r2SCAN+D3(BJ) gives CsCuC2 (P42/mmc) an enthalpy of formation of 0.2 eV/atom.
MACE-MPA-0 (machine-learned potential) gives LaMnRuP2 (#22) an enthalpy of formation of -1.0 eV/atom.